{"formula": "Fe2Ni3Cu", "sg": "P4/mmm", "case": "(101) surface, 12.1 Å film", "xc": "HSE", "mean density of states in a window of roughly ±0.2 eV centred on EF [states/eV per atom]": 0.356, "spin polarization ratio near the Fermi energy [%]": -39.98, "maximum local spin moment [μ_B]": 3.366}
{"formula": "AlGa4Ni5", "sg": "#123", "case": "(110) surface, slab thickness = 4.1 Å", "xc": "HSEsol", "remark": "doubtful: it includes the strain energy of another functional's geometry", "surface energy [J/m2]": 1.62}
{"formula": "AlBa2Pt2", "sg": "#166", "case": "(11-20) surface, slab thickness = 4.4 Å", "xc": "GGA-PBEsol", "surface energy [J/m2]": 0.69}
{"formula": "CCrNW", "sg": "#156", "xc": "MACE-MPA-0 (machine-learned potential)", "volume [A^3/atom]": 9.3}
{"formula": "half-Heusler NiSbSc", "sg": "#216", "xc": "GGA-PBEsol", "volume [A^3/atom]": 18.3}
{"formula": "AuNb", "sg": "#67", "case": "substitutional vanadium impurity at the niobium site, on 1 of 16 sublattice sites", "xc": "HSE", "mean density of states in a window of roughly ±0.4 eV centred on EF [states/eV per atom]": 0.523}
{"formula": "BaCu2S2", "sg": "Pnma", "case": "(001) surface, 5.1 Å film", "xc": "r²SCAN", "conduction band minimum below the vacuum level [eV]": 2.89}
{"formula": "MoSe2Te4W2", "sg": "#187", "case": "neutral point defect Mo(W), cell size N_atoms = 36", "xc": "HISS", "theoretical width of the largest electronic gap close to EF [eV]": 0.250, "theoretical HOMO-LUMO energy gap ΔEHL [eV]": 0.250}
{"formula": "B2 RuAl", "sg": "Pm-3m", "case": "W substituting for Ru, 1 in 32", "xc": "r²SCAN", "lattice constant a [Å]": 2.989, "per-atom volume change ΔV/V0 [%]": 0.616}
{"formula": "Ag2AuPt", "sg": "#12", "case": "(010) surface, slab thickness = 5.6 Å", "xc": "PET-MAD-S 1.6 (machine-learned potential)", "surface energy [J/m2]": 1.34}
{"formula": "Cu2Ga2HfNi2Ti", "sg": "#115", "case": "neutral point defect V(Ti), cell size N_atoms = 32", "xc": "r²SCAN", "mean density of states in a window of roughly ±0.4 eV centred on EF [states/eV per atom]": 0.465}
{"formula": "Cu2MnSiS4", "sg": "I-42m", "case": "(100) surface, 7.9 Å film", "xc": "r²SCAN", "conduction band minimum below the vacuum level [eV]": 5.51}